DFT results

formula; case; method; remark; result
a-InGaZnO₄ (cooling rate 3 K/ps); O atom (bonded to 2 In and 2 Zn at 2.02 to 2.20 Å), quenched sample no. 3, free of defects; r²SCAN with semicore states; "such values missed their lab check; a learned potential made the glass"; C_Q(¹⁷O) 1.44 MHz
amorphous In-Ga-Zn oxide (In:Ga:Zn = 3:1:2); "O atom (bonded to 2 In, 1 Ga and 1 Zn; to 1 In, 1 Ga and 1 Zn without the defect; 2.99 Å from the defect) at interstitial H (charge +1; as a hydroxyl; nearest metals In at 2.6 Å, In at 2.7 Å, In at 2.8 Å, Ga at 2.8 Å and In at 2.9 Å)"; r²SCAN; "such values missed their lab check; a learned potential made the glass"; "C_Q(¹⁷O) -3.45 MHz; electric field gradient asymmetry parameter 0.72"